Relaxed structures from a DFT study of interstitial O near the interface of HfO2/SiO2 on Si(110)

They can include metastable forms and reference structures, such as a clean host or a free molecule. Learned potentials proposed many of the starting structures, and made any amorphous part.

A periodic cell (H4Hf34O131Si122, charge -1, net moment 1 μB), relaxed in r2SCAN:
291
Lattice="10.8885 0 0 0 11.549 0 -0.6497 0.8591 35.8661" pbc="T T T"
Si 2.364 5.788 0.135
Si 7.969 5.963 0.197
Si 2.514 9.788 0.178
Si 6.746 3.907 0.305
Si 1.138 7.843 0.266
Si 6.703 7.936 0.288
Si 7.877 9.983 0.345
Si 2.576 2.075 0.443
Si 1.228 0.162 0.516
Si 6.481 0.33 0.501
Si 8.097 1.994 0.487
Si 1.083 3.87 0.52
Si 3.901 5.911 2.048
Si 5.345 4.024 2.244
Si 9.303 5.928 2.212
Si 5.274 7.861 2.158
Si 10.692 7.862 2.242
Si 3.857 9.752 2.172
Si 9.303 9.8 2.271
Si 10.744 0.121 2.407
Si 5.16 0.155 2.376
Si 3.921 2.136 2.35
Si 9.414 2.052 2.398
Si 10.674 4.008 2.427
Si 2.573 5.945 4.089
Si 6.586 7.848 4.147
Si 6.613 0.141 4.225
Si 2.527 2.119 4.242
Si 7.962 2.075 4.239
Si 6.64 4.032 4.204
Si 7.988 5.956 4.168
Si 1.164 7.849 4.172
Si 2.546 9.753 4.16
Si 7.966 9.761 4.206
Si 1.226 0.147 4.268
Si 1.187 4.05 4.288
Si 5.256 0.164 6.135
Si 10.705 0.159 6.135
Si 3.912 2.104 6.14
Si 5.267 4.03 6.117
Si 3.89 5.946 6.079
Si 9.336 5.957 6.11
Si 5.259 7.857 6.09
Si 10.724 7.86 6.126
Si 3.909 9.777 6.103
Si 9.338 9.776 6.134
Si 9.346 2.095 6.161
Si 10.702 4.035 6.203
Si 6.618 4.027 8.049
Si 7.972 5.96 8.026
Si 1.207 7.876 8.049
Si 6.588 7.865 8.025
Si 1.205 11.716 8.014
Si 2.554 2.106 8.063
Si 7.982 2.104 8.094
Si 1.187 4.025 8.13
Si 2.56 5.938 8.058
Si 2.565 9.796 8.052
Si 7.958 9.783 8.06
Si 6.61 11.726 8.058
Si 9.394 5.978 9.898
Si 10.681 11.71 9.862
Si 3.873 2.121 10.018
Si 9.384 2.104 10.009
Si 5.293 4.011 10
Si 3.896 5.914 10.03
Si -0.155 7.9 9.964
Si 5.23 7.869 9.954
Si 3.889 9.809 10.028
Si 9.332 9.798 9.976
Si 5.25 11.735 9.979
Si -0.18 4.055 10.066
Si 6.838 4.009 11.807
Si 8.074 5.987 11.798
Si 6.685 7.866 11.785
Si 1.102 11.722 11.752
Si 2.349 2.159 11.852
Si 1.224 7.858 11.88
Si 8.018 9.812 11.948
Si 6.648 11.757 11.861
Si 8.094 2.043 11.983
Si 2.532 5.932 11.994
Si 2.505 9.834 11.977
Si 1.009 4.062 12.13
Si 5.354 4.088 13.533
Si 5.132 0.43 13.617
Si 3.81 2.334 13.605
Si 5.377 8.003 13.693
Si -0.141 11.717 13.712
Si 4.059 6 13.814
Si 9.266 6.003 13.808
Si -0.085 7.79 13.801
Si 4.083 9.913 13.763
Si 9.478 9.694 13.856
Si 9.206 1.899 14.123
Si 10.42 3.994 14.159
O 1.23 11.87 14.672
H 5.852 0.696 14.864
H 8.263 6.218 14.889
O 6.362 8.352 14.96
O 3.267 2.776 15.134
O 5.618 3.938 15.2
O 0.836 7.826 15.197
O 3.495 5.465 15.301
O 8.749 9.348 15.302
O 8.226 1.489 15.407
O 3.859 9.691 15.392
O 0.22 4.237 15.662
Si 4.095 4.019 15.863
Si 7.266 9.247 15.957
O 6.84 10.81 16.125
Si 1.258 11.561 16.251
O 0.428 10.178 16.397
Si 0.915 8.644 16.587
Si 7.617 0.6 16.654
Si 3.447 9.921 16.922
O 2.71 11.368 16.921
O 0.53 1.19 17.016
Si -0.166 4.517 17.203
O 2.407 8.7 17.216
O 4.053 3.912 17.446
O 9.36 5.394 17.352
O 7.173 8.509 17.369
O 6.546 1.441 17.555
O 8.807 11.665 17.64
O -0.066 8.04 17.686
O 10.407 3.179 18.046
O 1.02 5.293 17.981
O 4.53 9.944 18.12
Si 0.498 1.961 18.419
Si 8.624 5.793 18.718
O 7.034 5.935 18.666
O 1.953 2.357 19.022
Si 6.529 1.843 19.142
O 8.981 7.365 19.171
Hf 6.85 7.986 19.223
Si 10.485 8.025 19.251
O 7.31 3.22 19.355
Hf 3.685 3.751 19.387
Hf 9.149 11.163 19.511
O -0.081 1.033 19.648
Si 1.241 5.55 19.591
O 4.777 7.947 19.701
Si 4.244 9.529 19.692
O 5.028 2.086 19.787
O 2.824 5.577 19.802
O 7.748 9.663 19.892
O 7.3 0.661 19.992
O 0.589 6.997 19.994
O 10.409 9.472 19.972
O 8.996 5.03 20.096
O 2.763 9.886 20.171
O 0.566 4.375 20.466
O 5.032 4.857 20.531
Hf 7 4.599 20.755
O 5.283 10.167 20.75
O 6.723 6.789 21.047
Hf 1.642 1.498 21.101
O 3.028 2.993 21.161
Hf 4.535 6.715 21.508
O 9.076 11.333 21.539
Hf 6.948 10.827 21.64
O 3.204 0.533 21.861
Hf 10.105 4.699 21.928
O 3.11 8.023 22.018
O 0.756 11.245 22.008
Hf 4.6 2.164 22.071
O 6.403 3.114 22.081
O 9.577 7.496 22.12
Hf 10.037 9.482 22.246
Hf 2.532 10.046 22.204
O 8.088 5.081 22.545
O 7.836 9.273 22.62
O 9.466 2.925 22.695
O 5.676 12.038 22.653
O 1.041 2.216 22.836
O 3.417 5.623 22.815
Hf 7.753 7.189 22.838
O 0.549 5.57 22.977
O 0.979 8.832 22.967
Hf 10.166 0.936 23.247
O 5.631 7.475 23.181
Hf 1.798 7.012 23.452
O 3.755 2.979 23.761
Hf 7.598 2.955 23.773
O 3.811 10.032 23.836
O 8.241 1.018 23.858
O 9.844 10.543 23.904
O 5.962 4.771 24.484
Hf 4.002 4.95 24.614
Hf 5.024 11.692 24.622
O 6.327 10.138 24.651
O 6.043 1.938 24.774
Hf 1.953 2.359 24.777
O 8.308 6.784 24.767
O 3.344 7.153 24.823
Hf 4.909 8.515 24.789
O 0.207 1.218 25.016
O 3.185 0.807 25.272
O 2.111 4.334 25.345
O 0.725 6.826 25.322
Hf 8.322 10.526 25.404
O 7.953 3.568 25.656
O 9.805 9.207 25.981
Hf 7.123 5.505 26.059
Hf 9.831 7.324 26.079
O 5.842 7.138 26.15
O 8.884 12.042 26.453
Hf 6.415 2.38 26.748
O 3.886 5.547 26.736
O 4.599 9.327 26.748
O 5.377 11.873 26.669
O 1.643 2.058 26.875
Hf 1.772 5.809 26.893
O 7.451 9.78 27.036
Hf -0.091 12.101 27.037
O 4.392 2.617 27.221
O 8.614 6.147 27.324
Hf 3.309 0.808 27.429
O 6.228 4.313 27.405
O 1.718 10.888 27.407
O 0.176 4.652 27.549
Hf 4.531 7.466 27.746
O 2.498 7.683 27.664
O -0.005 7.307 27.879
Hf 5.925 10.275 28.053
Hf 1.038 9.073 28.214
O 10.266 10.441 28.372
O -0.409 1.78 28.469
Hf 4.421 4.3 28.456
O 2.46 4.635 28.538
O 6.812 1.772 28.558
Hf 1.086 3.062 28.651
Hf 9.792 5.588 28.939
O 4.339 11.482 29.035
O 5.038 6.072 29.129
O 5.657 8.595 29.065
O 2.632 1.832 29.265
O 7.853 11.25 29.504
O 8.318 4.526 29.712
Si 9.338 10.561 29.701
Si 7.271 1.172 29.967
O 1.222 9.039 30.121
O 0.202 4.2 30.153
O 8.971 9.098 30.171
O 4.665 3.328 30.318
O 3.543 7.997 30.437
O 9.941 6.75 30.517
Hf 4.098 1.202 30.6
O 8.365 2.114 30.663
O 10.185 11.439 30.747
O 6.021 0.938 30.947
O 7.385 7.13 30.943
Hf 5.409 7.308 30.925
Si 8.188 3.682 31.072
Si 8.83 7.774 31.077
Si 2.222 8.358 31.221
O 0.402 2.159 31.739
Si 0.057 3.755 31.717
Si 5.193 4.054 31.721
O 4.809 5.582 31.833
O 6.793 3.866 31.856
O 1.608 7.024 31.906
O 9.399 4.004 32.127
O 3.227 11.878 32.127
Si -0.309 12.271 32.054
O 5.426 8.487 32.507
O 2.441 9.39 32.465
O 9.105 8.273 32.607
O 1.104 4.556 32.662
O 4.435 3.04 32.787
O 9.227 0.948 32.912
H 4.665 8.945 32.871
O 0.75 11.387 32.894
Si 2.288 10.903 33.003
Si 1.217 6.11 33.151
O -0.255 6.467 33.707
Si 9.552 7.619 33.988
Si 4.331 2.989 34.406
O 2.228 6.348 34.431
Si 8.98 1.063 34.486
O 2.667 10.846 34.602
O 8.328 6.912 34.778
O 8.168 2.407 34.917
O 2.788 2.996 34.895
O 5.079 4.338 34.937
O 10.249 8.759 34.92
O 5.012 1.623 34.981
O 8.223 11.253 34.96
O -0.442 1.201 35.123
H -0.534 4.526 35.273

A periodic cell (H4Hf34O131Si122, charge -1, net moment 1 μB), relaxed in r2SCAN:
291
Lattice="10.8885 0 0 0 11.549 0 -0.6497 0.8591 35.8661" pbc="T T T"
Si 2.353 5.799 0.134
Si 7.966 5.963 0.223
Si 1.125 7.855 0.248
Si 2.506 9.802 0.181
Si 6.734 3.915 0.32
Si 6.702 7.94 0.308
Si 7.865 9.994 0.347
Si 2.565 2.085 0.439
Si 1.216 0.172 0.523
Si 6.467 0.339 0.506
Si 8.084 2.001 0.493
Si 1.073 3.881 0.521
Si 3.888 5.919 2.05
Si 9.303 5.935 2.227
Si 5.261 7.868 2.164
Si 10.687 7.872 2.234
Si 3.842 9.758 2.179
Si 5.33 4.031 2.252
Si 9.299 9.811 2.268
Si 10.742 0.13 2.419
Si 5.145 0.161 2.38
Si 3.907 2.142 2.352
Si 9.408 2.058 2.401
Si 10.669 4.013 2.432
Si 2.564 5.952 4.093
Si 6.579 7.855 4.15
Si 6.605 0.148 4.225
Si 2.52 2.125 4.248
Si 7.954 2.081 4.24
Si 6.632 4.038 4.208
Si 7.98 5.963 4.175
Si 1.156 7.856 4.17
Si 2.538 9.759 4.168
Si 7.959 9.769 4.203
Si 1.22 0.153 4.279
Si 1.181 4.055 4.293
Si 5.251 0.169 6.138
Si 10.697 0.165 6.141
Si 3.908 2.109 6.143
Si 5.261 4.037 6.121
Si 3.884 5.952 6.081
Si 9.33 5.962 6.114
Si 5.253 7.862 6.093
Si 10.716 7.865 6.125
Si 3.903 9.783 6.109
Si 9.331 9.782 6.134
Si 9.338 2.101 6.163
Si 10.695 4.041 6.206
Si 7.966 5.965 8.03
Si 1.201 7.881 8.048
Si 6.583 7.869 8.028
Si 1.199 11.721 8.018
Si 2.55 2.11 8.065
Si 7.976 2.109 8.096
Si 1.182 4.029 8.131
Si 6.612 4.032 8.051
Si 2.554 5.943 8.06
Si 2.56 9.801 8.056
Si 7.952 9.788 8.061
Si 6.605 11.731 8.06
Si 9.39 5.982 9.901
Si 10.676 11.714 9.865
Si 3.869 2.124 10.02
Si 9.38 2.108 10.01
Si 5.289 4.015 10.002
Si 3.892 5.918 10.03
Si -0.159 7.904 9.964
Si 5.226 7.872 9.956
Si 3.885 9.812 10.031
Si 9.327 9.802 9.977
Si 5.247 11.738 9.981
Si 10.705 4.058 10.068
Si 6.835 4.012 11.808
Si 8.072 5.989 11.802
Si 6.682 7.868 11.785
Si 1.099 11.725 11.753
Si 2.345 2.162 11.852
Si 1.221 7.861 11.879
Si 8.016 9.815 11.949
Si 6.646 11.76 11.863
Si 8.091 2.047 11.985
Si 2.528 5.935 11.994
Si 2.501 9.837 11.978
Si 1.006 4.065 12.13
Si 5.35 4.09 13.532
Si 5.129 0.433 13.618
Si 3.807 2.336 13.605
Si 5.374 8.004 13.693
Si -0.142 11.719 13.713
Si 4.055 6.002 13.814
Si 9.265 6.004 13.811
Si -0.085 7.791 13.8
Si 4.082 9.916 13.763
Si 9.478 9.695 13.855
Si 9.206 1.901 14.123
Si 10.421 3.996 14.16
O 1.23 11.873 14.672
H 5.846 0.702 14.867
H 8.264 6.219 14.894
O 6.361 8.351 14.959
O 3.264 2.778 15.134
O 5.615 3.94 15.199
O 0.84 7.825 15.193
O 3.492 5.467 15.301
O 8.75 9.346 15.3
O 8.226 1.489 15.407
O 3.86 9.693 15.391
O 0.228 4.237 15.66
Si 4.093 4.021 15.862
Si 7.266 9.245 15.954
O 6.84 10.807 16.121
Si 1.258 11.56 16.25
O 0.431 10.175 16.392
Si 0.918 8.642 16.584
Si 7.617 0.597 16.652
Si 3.448 9.922 16.921
O 2.71 11.368 16.922
O 0.528 1.185 17.017
Si -0.154 4.517 17.202
O 2.41 8.698 17.214
O 9.373 5.395 17.349
O 4.052 3.913 17.445
O 7.176 8.507 17.366
O 6.544 1.436 17.553
O 8.806 11.663 17.639
O -0.064 8.039 17.683
O 10.415 3.181 18.045
O 1.033 5.291 17.98
O 4.533 9.944 18.118
Si 0.501 1.958 18.418
Si 8.633 5.789 18.715
O 7.043 5.928 18.659
O 1.957 2.35 19.021
Si 6.532 1.837 19.14
O 8.988 7.361 19.17
Hf 6.857 7.979 19.219
Si 10.49 8.024 19.247
O 7.317 3.212 19.351
Hf 3.688 3.747 19.385
Hf 9.149 11.161 19.51
O -0.081 1.032 19.648
Si 1.251 5.553 19.59
O 4.785 7.944 19.696
Si 4.25 9.524 19.689
O 5.031 2.084 19.784
O 2.834 5.58 19.806
O 7.749 9.658 19.889
O 7.3 0.654 19.99
O 0.598 7 19.989
O 10.412 9.471 19.968
O 9.004 5.023 20.092
O 2.766 9.877 20.165
O 0.576 4.378 20.464
O 5.039 4.847 20.527
Hf 7.009 4.592 20.75
O 5.284 10.163 20.752
O 6.73 6.779 21.04
Hf 1.646 1.494 21.099
O 3.03 2.991 21.159
Hf 4.54 6.706 21.498
O 9.078 11.328 21.538
Hf 6.952 10.819 21.64
O 3.209 0.528 21.852
Hf 10.114 4.694 21.926
O 3.119 8.017 22.015
O 0.761 11.24 22.004
Hf 4.606 2.159 22.063
O 6.41 3.107 22.077
O 9.584 7.489 22.111
Hf 10.041 9.476 22.242
Hf 2.536 10.041 22.196
O 8.097 5.073 22.54
O 7.843 9.263 22.615
O 5.683 12.038 22.649
O 9.473 2.917 22.692
O 1.048 2.211 22.836
O 3.426 5.618 22.813
Hf 7.763 7.179 22.832
O 0.555 5.567 22.978
O 0.986 8.825 22.961
Hf 10.175 0.929 23.248
O 5.641 7.467 23.167
Hf 1.808 7.007 23.451
Hf 7.605 2.948 23.77
O 3.766 2.97 23.758
O 3.819 10.031 23.824
O 8.251 1.012 23.863
O 9.85 10.536 23.9
O 5.977 4.757 24.477
Hf 4.016 4.939 24.609
O 6.337 10.14 24.639
Hf 5.028 11.691 24.618
O 6.055 1.931 24.777
Hf 1.959 2.354 24.776
O 8.329 6.772 24.759
O 3.357 7.152 24.822
Hf 4.919 8.515 24.766
O 0.217 1.209 25.017
O 3.189 0.804 25.271
O 2.121 4.33 25.34
O 0.741 6.827 25.323
Hf 8.33 10.53 25.403
O 7.969 3.56 25.653
O 9.806 9.208 25.982
Hf 7.146 5.492 26.052
O 5.865 7.13 26.119
Hf 9.843 7.325 26.076
O 8.898 12.041 26.458
Hf 6.427 2.373 26.75
O 3.903 5.534 26.724
O 4.609 9.319 26.724
O 5.376 11.867 26.664
O 1.65 2.056 26.877
Hf 1.785 5.8 26.891
O 7.455 9.79 27.035
Hf -0.079 12.094 27.044
O 4.406 2.613 27.222
O 8.629 6.147 27.319
Hf 3.315 0.807 27.429
O 6.245 4.308 27.406
O 1.734 10.882 27.408
O 0.188 4.649 27.549
Hf 4.555 7.447 27.704
O 2.522 7.666 27.679
O 0.008 7.307 27.877
Hf 5.918 10.269 28.04
Hf 1.061 9.064 28.223
O 10.29 10.439 28.388
O -0.396 1.772 28.477
Hf 4.435 4.294 28.458
O 2.474 4.624 28.528
O 6.824 1.743 28.552
Hf 1.096 3.056 28.658
Hf 9.807 5.59 28.937
O 5.646 8.583 29.04
O 4.347 11.477 29.032
O 5.03 6.077 29.118
O 2.643 1.827 29.267
O 7.883 11.242 29.53
O 8.337 4.513 29.696
Si 9.368 10.558 29.722
Si 7.284 1.161 29.969
O 1.243 9.015 30.121
O 0.219 4.213 30.151
O 9.007 9.092 30.19
O 4.668 3.331 30.322
O 9.973 6.739 30.531
Hf 4.105 1.186 30.604
O 3.585 8.081 30.552
O 8.372 2.112 30.661
O 7.406 7.09 30.834
O 10.218 11.422 30.781
O 6.03 0.935 30.947
Hf 5.425 7.33 30.909
Si 8.195 3.682 31.062
Si 8.834 7.746 31.055
Si 2.216 8.372 31.272
O 0.402 2.171 31.719
Si 0.06 3.765 31.712
Si 5.2 4.068 31.719
O 6.8 3.87 31.844
O 4.834 5.602 31.832
O 1.629 6.992 31.891
O 9.402 4.013 32.117
O 3.23 11.843 32.115
Si -0.298 12.289 32.073
O 5.612 8.583 32.433
O 2.295 9.385 32.532
O 9.009 8.231 32.614
O 1.101 4.55 32.675
O 4.439 3.06 32.791
H 6.45 8.805 32.841
O 9.227 0.97 32.916
Si 2.285 10.91 33.033
O 0.763 11.462 32.96
Si 1.219 6.107 33.148
O -0.259 6.478 33.683
Si 9.535 7.607 33.987
Si 4.328 3.006 34.409
O 2.218 6.347 34.435
Si 8.956 1.075 34.486
O 2.685 10.876 34.628
O 8.325 6.899 34.8
O 8.138 2.418 34.913
O 2.783 3.01 34.896
O 5.073 4.355 34.945
O 10.231 8.762 34.901
O 8.188 11.26 34.939
O 5.007 1.641 34.985
O -0.484 1.212 35.158
H -0.547 4.543 35.275

A periodic cell (H4Hf34O131Si122), relaxed in r2SCAN:
291
Lattice="10.8885 0 0 0 11.549 0 -0.6497 0.8591 35.8661" pbc="T T T"
Si 2.359 5.787 0.113
Si 7.988 5.913 0.159
Si 2.505 9.794 0.165
Si 6.719 3.889 0.304
Si 1.134 7.844 0.254
Si 7.891 10.034 0.344
Si 2.575 2.079 0.434
Si 1.222 0.172 0.507
Si 6.458 0.356 0.498
Si 8.097 1.998 0.475
Si 1.075 3.871 0.501
Si 6.873 7.931 0.51
Si 3.884 5.896 2.039
Si 9.299 5.946 2.229
Si 5.241 7.858 2.191
Si 10.704 7.862 2.239
Si 3.838 9.769 2.166
Si 3.915 2.14 2.342
Si 5.34 4.027 2.251
Si 9.306 9.785 2.307
Si 10.737 0.127 2.395
Si 5.155 0.154 2.382
Si 9.4 2.053 2.395
Si 10.665 4.003 2.406
Si 2.566 5.946 4.09
Si 6.603 0.147 4.232
Si 2.513 2.12 4.229
Si 7.957 2.076 4.242
Si 6.631 4.03 4.21
Si 7.981 5.95 4.179
Si 1.16 7.851 4.182
Si 6.597 7.85 4.179
Si 2.539 9.755 4.164
Si 7.958 9.769 4.227
Si 1.212 0.146 4.266
Si 1.169 4.059 4.28
Si 5.244 0.169 6.14
Si 10.7 0.164 6.139
Si 3.895 2.108 6.137
Si 5.256 4.031 6.12
Si 3.878 5.944 6.082
Si 9.333 5.959 6.12
Si 5.238 7.86 6.1
Si 10.717 7.862 6.132
Si 3.895 9.785 6.111
Si 9.339 2.098 6.164
Si 10.697 4.036 6.203
Si 9.336 9.781 6.151
Si 7.961 5.961 8.03
Si 6.582 7.868 8.028
Si 1.198 11.721 8.02
Si 2.546 2.109 8.065
Si 7.975 2.107 8.098
Si 1.179 4.027 8.133
Si 6.609 4.028 8.051
Si 2.55 5.94 8.062
Si 1.199 7.88 8.055
Si 2.555 9.8 8.06
Si 7.946 9.788 8.067
Si 6.599 11.733 8.063
Si 9.386 5.982 9.901
Si 10.67 11.714 9.864
Si 3.866 2.125 10.021
Si 9.376 2.108 10.013
Si 5.285 4.014 10.002
Si 3.888 5.917 10.032
Si -0.165 7.904 9.968
Si 5.219 7.872 9.955
Si 3.881 9.813 10.034
Si 9.322 9.803 9.983
Si 5.241 11.739 9.985
Si 10.701 4.058 10.069
Si 2.338 2.163 11.85
Si 6.831 4.012 11.807
Si 8.067 5.989 11.8
Si 6.679 7.869 11.781
Si 1.095 11.725 11.752
Si 1.216 7.861 11.882
Si 6.64 11.761 11.867
Si 8.086 2.047 11.986
Si 2.523 5.935 11.995
Si 2.496 9.837 11.981
Si 8.011 9.816 11.955
Si 1 4.066 12.132
Si 5.344 4.091 13.53
Si 5.121 0.435 13.621
Si 3.8 2.339 13.604
Si 5.372 8.007 13.692
Si -0.147 11.724 13.714
Si 4.053 6.005 13.815
Si 9.256 6.006 13.813
Si -0.091 7.791 13.805
Si 4.079 9.916 13.767
Si 9.478 9.698 13.862
Si 9.199 1.903 14.128
Si 10.411 3.999 14.167
O 1.228 11.886 14.663
H 5.844 0.705 14.865
H 8.246 6.223 14.886
O 6.369 8.355 14.944
O 3.256 2.784 15.126
O 5.609 3.939 15.192
O 0.837 7.82 15.192
O 3.489 5.469 15.297
O 8.748 9.349 15.301
O 8.217 1.49 15.403
O 3.864 9.682 15.391
O 0.221 4.242 15.658
Si 4.088 4.022 15.864
Si 7.263 9.248 15.956
O 6.837 10.811 16.113
Si 1.26 11.564 16.243
O 0.434 10.177 16.369
Si 0.914 8.644 16.582
Si 7.613 0.598 16.655
Si 3.447 9.921 16.922
O 2.714 11.37 16.904
O 0.529 1.185 17.014
Si -0.16 4.52 17.205
O 2.405 8.701 17.211
O 9.365 5.396 17.348
O 4.049 3.911 17.444
O 7.165 8.506 17.362
O 6.542 1.438 17.552
O 8.807 11.661 17.633
O -0.074 8.051 17.678
O 10.414 3.179 18.04
O 1.028 5.297 17.975
O 4.528 9.946 18.118
Si 0.501 1.959 18.418
Si 8.626 5.792 18.715
O 7.037 5.934 18.659
O 1.956 2.352 19.02
Si 6.529 1.841 19.14
O 8.983 7.365 19.167
Hf 6.851 7.982 19.222
Si 10.484 8.029 19.246
O 7.311 3.218 19.348
Hf 3.685 3.75 19.39
Hf 9.148 11.164 19.509
O -0.081 1.032 19.644
Si 1.248 5.558 19.587
O 4.779 7.946 19.697
Si 4.244 9.527 19.692
O 5.028 2.085 19.786
O 2.831 5.582 19.801
O 7.748 9.662 19.884
O 7.301 0.659 19.987
O 0.596 7.005 19.983
O 10.409 9.475 19.968
O 8.999 5.027 20.091
O 2.762 9.883 20.168
O 0.572 4.382 20.46
O 5.035 4.851 20.53
O 5.283 10.165 20.75
Hf 7.005 4.595 20.752
O 6.725 6.785 21.041
Hf 1.645 1.493 21.099
O 3.029 2.991 21.16
Hf 4.537 6.71 21.501
O 9.077 11.331 21.537
Hf 6.95 10.822 21.636
O 3.208 0.53 21.86
Hf 10.111 4.695 21.925
O 3.115 8.02 22.018
O 0.759 11.242 22.006
Hf 4.605 2.16 22.066
O 6.409 3.108 22.078
O 9.582 7.494 22.111
Hf 10.04 9.479 22.241
Hf 2.535 10.043 22.203
O 8.095 5.078 22.541
O 7.838 9.267 22.612
O 9.47 2.919 22.69
O 5.683 12.036 22.652
O 1.045 2.213 22.834
O 3.42 5.62 22.812
Hf 7.759 7.186 22.831
O 0.55 5.569 22.978
O 0.983 8.829 22.965
Hf 10.17 0.932 23.245
O 5.636 7.469 23.175
Hf 1.802 7.01 23.45
Hf 7.605 2.949 23.769
O 3.76 2.977 23.757
O 3.818 10.029 23.834
O 8.248 1.014 23.865
O 9.844 10.537 23.9
O 5.97 4.768 24.478
Hf 4.009 4.945 24.606
Hf 5.034 11.688 24.618
O 6.336 10.134 24.652
O 6.048 1.936 24.775
Hf 1.96 2.357 24.77
O 8.319 6.789 24.763
O 3.35 7.148 24.825
Hf 4.915 8.511 24.776
O 0.215 1.211 25.014
O 3.193 0.805 25.27
O 2.12 4.331 25.346
O 0.733 6.827 25.325
Hf 8.332 10.525 25.404
O 7.961 3.565 25.653
Hf 7.136 5.5 26.046
O 9.825 9.215 25.989
O 5.854 7.133 26.141
Hf 9.839 7.331 26.075
O 8.889 12.04 26.459
Hf 6.425 2.381 26.745
O 3.896 5.544 26.737
O 4.608 9.318 26.746
O 5.385 11.869 26.669
O 1.65 2.052 26.872
Hf 1.781 5.807 26.89
O 7.463 9.771 27.038
Hf -0.084 12.096 27.032
O 4.4 2.612 27.223
O 8.623 6.149 27.321
Hf 3.317 0.803 27.419
O 6.234 4.318 27.401
O 1.728 10.881 27.403
O 0.182 4.647 27.545
Hf 4.549 7.456 27.732
O 2.514 7.677 27.678
O 0.005 7.302 27.88
Hf 5.93 10.262 28.042
Hf 1.05 9.069 28.208
Hf 4.427 4.299 28.446
O 10.279 10.437 28.374
O -0.398 1.77 28.471
O 2.465 4.629 28.535
O 6.818 1.78 28.561
Hf 1.093 3.056 28.64
Hf 9.8 5.588 28.925
O 4.347 11.473 29.032
O 5.025 6.074 29.146
O 5.662 8.585 29.069
O 2.637 1.824 29.264
O 7.866 11.256 29.506
O 8.322 4.532 29.712
Si 9.345 10.56 29.695
Si 7.278 1.175 29.965
O 1.224 9.039 30.122
O 0.209 4.197 30.151
O 8.969 9.098 30.166
O 4.672 3.319 30.31
O 9.939 6.745 30.516
O 3.565 8.05 30.492
Hf 4.104 1.189 30.584
O 8.372 2.116 30.666
O 10.199 11.424 30.754
O 6.028 0.939 30.948
Hf 5.408 7.304 30.932
O 7.382 7.138 30.975
Si 8.193 3.685 31.067
Si 8.833 7.774 31.068
Si 2.213 8.371 31.231
O 0.404 2.159 31.745
Si 0.058 3.754 31.709
Si 5.199 4.05 31.703
O 4.806 5.573 31.834
O 6.797 3.865 31.857
O 1.611 7.017 31.895
Si -0.304 12.271 32.047
O 9.403 4.005 32.129
O 3.231 11.865 32.124
O 2.398 9.382 32.501
O 9.123 8.28 32.6
O 5.421 8.424 32.594
O 1.104 4.551 32.666
O 4.436 3.039 32.779
O 9.224 0.942 32.905
H 4.619 8.881 32.86
O 0.748 11.407 32.923
Si 2.284 10.909 33.003
Si 1.23 6.104 33.137
O -0.23 6.476 33.725
Si 9.565 7.62 33.971
Si 4.316 2.991 34.385
O 2.243 6.341 34.425
Si 8.989 1.085 34.469
O 2.678 10.855 34.61
O 8.335 6.892 34.754
O 8.15 2.413 34.903
O 2.775 2.993 34.884
O 5.056 4.338 34.941
O 10.22 8.759 34.936
O 4.999 1.629 34.979
O 8.254 11.268 34.983
O -0.443 1.25 35.119
H -0.538 4.514 35.254
